Simulation summary

Within TPSS, Ti4WCu3 (space group P4/mmm, #123) (remark: doubtful: it includes the strain energy of another functional's geometry) is found to have a formation enthalpy of -0.03 eV atom⁻¹.
Within HSE06, HgGa4Bi4Te (space group R3m, #160) is found to have a formation enthalpy of -0.09 eV atom⁻¹.
CdPbC4N4S4 (space group C2, #5) was studied in SevenNet-l3i5 (machine-learned potential), where its formation enthalpy equals 0.06 eV atom⁻¹.
Within PET-OMat-S (machine-learned potential), KLiTe (space group Pnma, #62) is found to have a formation enthalpy of -1.06 eV atom⁻¹.
Within r2SCAN, LiCuF2 (space group R-3m) is found to have a formation enthalpy of -2.25 eV atom⁻¹.
Within PBEsol, Zr2TaRh (space group P4/mmm, #123) is found to have a formation enthalpy of -0.37 eV atom⁻¹.
Within SevenNet-l3i5 (machine-learned potential), ordered Rb0.5Cs0.5HgAs (space group P-3m1, #164) is found to have a formation enthalpy of -0.37 eV atom⁻¹.
NaGaH (space group R-3m) was studied in r2SCAN, where its formation enthalpy equals -0.23 eV atom⁻¹.